First-principles data

HSE06+D3 gives Mg2Al2S3Te2 (P-3m1) (at 4.5 GPa) a lowest optical-branch frequency at the BZ center (negative for an imaginary mode) of 40.22 cm-1.
r2SCAN predicts that SnGe5Se5Te (P3m1) (at p = 1.5 GPa) has a lowest optical-branch frequency at the BZ center (negative for an imaginary mode) of 33.60 cm-1.
HSE06 gives Y2Ni2Te (P-6m2) (-2% biaxial strain in the (0001) plane) a lowest optical-branch frequency at the BZ center (negative for an imaginary mode) of -42.81 cm-1.
HSE06 gives Ca3InO (Pm-3m) a lowest optical-branch frequency at the BZ center (negative for an imaginary mode) of 111.0 cm-1.
PBE0 gives ordered Ba0.8Ca0.2Te (I4/mmm) a lowest optical-branch frequency at the BZ center (negative for an imaginary mode) of 26.79 cm-1.
r2SCAN+D3(BJ) predicts that PdS2Cl6 (P-1) has a lowest optical-branch frequency at the BZ center (negative for an imaginary mode) of 55.23 cm-1.
SevenNet-0 (machine-learned potential) gives Gd3ScO (Pm-3m) (at 3 GPa) (remark: not the ground state) a lowest optical-branch frequency at the BZ center (negative for an imaginary mode) of -129.0 cm-1.
PBEsol+D3(BJ) predicts that D03 Cu3Al (under biaxial strain of +2% in the (111) plane) has a lowest optical-branch frequency at the BZ center (negative for an imaginary mode) of 158.4 cm-1.
HSE06 predicts that Mo2PtCo (Pmm2) has a lowest optical-branch frequency at the BZ center (negative for an imaginary mode) of 111.0 cm-1.
PET-MAD-S 1.6 (machine-learned potential) predicts that Zr3N2 (R3m) has a lowest optical-branch frequency at the BZ center (negative for an imaginary mode) of 85.99 cm-1.
GFN1-xTB (tight binding) gives Sn3Ge4C (P3m1) (uniaxial [0001] strain of +2%) a lowest optical-branch frequency at the BZ center (negative for an imaginary mode) of -33.62 cm-1.
PBEsol gives alpha-Ta2C (P-3m1) (under biaxial strain of -0.8% in the (11-20) plane) a lowest optical-branch frequency at the BZ center (negative for an imaginary mode) of 130.1 cm-1.